Calculations on BaCa3Au4 (P4/mmm) with DFT (r2SCAN) yield a density of states at the Fermi level with spin-orbit coupling of 0.66 per eV per atom.
With DFT (r2SCAN), we obtain for the sodium lithium ruthenium oxide NaLi₂Ru₆O₁₂ (P6̄) a closest Ru–O contact distance of 1.95 angstrom, a closest Li–O contact distance of 2.14 angstrom and a closest Na–O contact distance of 2.52 angstrom.
With r²SCAN+rVV10, we obtain for YZnTe2 (Amm2) an EFG Vzz (Y) of 4.12 ×10²¹ V/m², a ηQ(Y) of 0.32, an EFG Vzz (Zn) of -2.80 ×10²¹ V/m², a ηQ(Zn) of 0.45, an absolute value of the nuclear quadrupole coupling constant of zinc of 8.26 MHz and a highest nuclear quadrupole resonance frequency of zinc of 2.39 MHz.
Calculations on the strontium arsenide SrAs₄ (P4₁2₁2) with r²SCAN+rVV10 yield a rigidity modulus of 10.7 GPa, an E-modulus of 29.2 GPa, a Poisson ratio of 0.36, a crystallographic density Dx of 4.36 g cm⁻³, a modulus of hydrostatic compression of 32.7 GPa and an A^U of 1.1.
Calculations on the calcium hafnium ruthenium oxide Ca₂HfRuO₆ (P2₁/c) with DFT (r2SCAN) yield a product of resistivity and electron mean free path along the least favourable axis of 469 ×10⁻¹⁶ Ω m² and a spin polarization of the current of -100 %.
With DFT (r2SCAN), we obtain for Na₂ErWO₄(PO₄) (Ibca) an average net Bader charge per Na atom of 0.91 e, an average net Bader charge per Er atom of 2.29 e, an average net Bader charge per W atom of 2.94 e, an average net Bader charge per P atom of 3.88 e and an average net Bader charge per O atom of -1.37 e.
Calculations on C₇H₄AgBrO₃ (P2₁/c) with r²SCAN+rVV10 shifted to the HSE06 gap yield a long-wavelength limit of the optical refractive index n∞ of 1.90, an optical dielectric constant of 3.59, a RI at 589 nm of 1.96, a long-wavelength birefringence of 0.342, an optical anisotropy Δn (589 nm) of 0.384 and a Vd of 19.
With r²SCAN+rVV10, we obtain for RaSeS₂ (P4̄2₁m) an energy above hull (E_hull) of 0.0 meV per atom, a cohesive energy per atom of 3.89 eV atom⁻¹, a crystallographic density Dx of 5.67 g cm⁻³ and a formation energy with SOC of -1.256 eV atom⁻¹.
Calculations on Ca₂Au₅Ga₄ intermetallic (Fmmm) with DFT (r2SCAN) yield an Au 5d orbital occupancy per atom of 9.6, a mean energy of the filled gold 5d states measured from the Fermi level of -5.16 eV, a Ga 4s orbital occupancy per atom of 1.4, a mean energy of the filled gallium 4s states measured from the Fermi level of -6.73 eV, a Ga 4p orbital occupancy per atom of 2.6 and a mean energy of the filled gallium 4p states measured from the Fermi level of -3.48 eV.
Calculations on ZrIrZn intermetallic (Cmcm) with DFT (r2SCAN) yield an interband ε2 at 0.5 eV of 29, an interband ε2 at 0.75 eV of 26, an interband ε2 at 1 eV of 23, an interband ε2 at 1.25 eV of 20, an interband ε2 at 1.5 eV of 16 and an interband ε2 at 2 eV of 15.
Calculations on Co2PaO6 (P-31m) with r²SCAN+U yield a mean atoms-in-molecules (AIM) basin volume for Co of 6.7 Å^3, a mean atoms-in-molecules (AIM) basin volume for Pa of 15.6 Å^3 and a mean atoms-in-molecules (AIM) basin volume for O of 11.2 Å^3.
With DFT (r2SCAN), we obtain for SrMgZn₂ intermetallic (P6₃/mmc) an interband ε2 at 3 eV of 6.5 and an interband ε2 at 5 eV of 3.5.
With r²SCAN+U, we obtain for BaFeIrO6 (P312) a Ba 5p orbital occupancy per atom of 5.9, a mean energy of the filled barium 5p states measured from the Fermi level of -11.19 eV, a Fe 3d orbital occupancy per atom of 5.6, a mean energy of the filled iron 3d states measured from the Fermi level of -5.88 eV, an Ir 5d orbital occupancy per atom of 5.9 and a mean energy of the filled iridium 5d states measured from the Fermi level of -5.83 eV.
Calculations on the barium platinum arsenide Ba₆Pt₂As (C2/m) with r²SCAN+rVV10 yield a logarithmic volume derivative of the magnetic moment of -3.49 and a modulus of hydrostatic compression of 12.6 GPa.
Calculations on the lanthanum plutonium oxide La₂Pu₂O₇ (Fd3̄m) with r²SCAN+U yield a magnetization M of 0.73 μ_B/atom.
With DFT (r2SCAN), we obtain for the calcium copper zinc germanide Ca₂CuZn₃Ge₄ (P4̄m2) an interband ε2 at 0.5 eV of 67, an interband ε2 at 0.75 eV of 28, an interband ε2 at 1 eV of 19, an interband ε2 at 1.25 eV of 14, an interband ε2 at 1.5 eV of 10 and an interband ε2 at 2 eV of 18.
With r²SCAN+rVV10, we obtain for the thallium bismuth titanium sulfide Tl₃Bi₃TiS₈ (R3̄m) an EFG Vzz (Ti) of 0.42 ×10²¹ V/m², a ηQ(Ti) of 0.00, an absolute value of the nuclear quadrupole coupling constant of titanium of 2.52 MHz and a highest nuclear quadrupole resonance frequency of titanium of 0.540 MHz.
Calculations on the barium silver antimonide Ba₂AgSb (Fm3̄m) with r²SCAN+rVV10 yield a closest Ba–Ag contact distance of 3.58 angstrom and a closest Ba–Sb contact distance of 3.58 angstrom.
With r²SCAN+rVV10, we obtain for C₇H₆HgI₂N₂ (P2₁/c) a volume per atom of 14.6 Å³ per atom.
With DFT (r2SCAN), we obtain for Gd2Rh2Cd (Immm) a reflectance at 450 nm of 48 %, a reflectance at 550 nm of 47 %, a reflectance at 633 nm of 48 % and a reflectance at 650 nm of 49 %.
With DFT (r2SCAN), we obtain for Sc₄Rh₂PtZn intermetallic (R3̄m) an unscreened Drude plasma frequency ħω_p of 4.66 eV, a lowest of the three principal unscreened plasma energies of 4.58 eV, an energy of the lowest-lying plasmon of 12.58 eV, a −ε1/ε2 at 633 nm of 0.54, an opaque-surface solar absorptance α_sol of 39 % and a visible light transmittance of a 10 nm film of 48 %.
With r²SCAN+rVV10, we obtain for RbAuI₂Cl₂ (P2₁/c) a theoretical Eg^dir of 1.46 eV and a theoretical SOC-corrected band gap of 1.23 eV.
With DFT (r2SCAN), we obtain for Nb13W3 (Amm2) a N(EF) of 1.18 per eV per atom.
Calculations on Zr3In7 (C2/m) with DFT (r2SCAN) yield a product of resistivity and electron mean free path along the least favourable axis of 24.7 ×10⁻¹⁶ Ω m².
Calculations on Sc12Ni5Ga (Immm) with DFT (r2SCAN) yield a heat of formation of -0.38 eV atom⁻¹.
Calculations on Pd₈Ga₂Sn intermetallic (C2/m) with DFT (r2SCAN) yield a theoretical SOC-corrected band gap of 0.00 eV.
With DFT (r2SCAN), we obtain for FeNi2PtN (P4/mmm) a μ0M of 0.91 T and a spin polarization at the Fermi level of -56 %.
Calculations on Sc₃CoIr₂ intermetallic (P3̄m1) with DFT (r2SCAN) yield a closest Sc–Co contact distance of 2.74 angstrom and a closest Sc–Ir contact distance of 2.75 angstrom.
With DFT (r2SCAN), we obtain for LaCeO₂Te (I4mm) a conduction-band effective mass parallel to the ab plane of 1.5 m₀ and a me* along c of 6.5 m₀.
Calculations on Ti6IrTe2 (P-62m) with DFT (r2SCAN) yield a mean atoms-in-molecules (AIM) basin volume for Ti of 12.5 Å^3, a mean atoms-in-molecules (AIM) basin volume for Ir of 28.2 Å^3 and a mean atoms-in-molecules (AIM) basin volume for Te of 29.2 Å^3.
With r²SCAN+rVV10, we obtain for the potassium strontium plutonium bromide KSrPuBr₆ (P3̄1c) a closest Pu–Br contact distance of 2.88 angstrom, a closest Sr–Br contact distance of 3.03 angstrom and a closest K–Br contact distance of 3.25 angstrom.
With r²SCAN+rVV10, we obtain for the cesium gadolinium oxide Cs₃GdO₃ (C2/m) an energy above hull (E_hull) of 52 meV per atom, a cohesive energy per atom of 4.28 eV atom⁻¹ and a crystallographic density Dx of 5.41 g cm⁻³.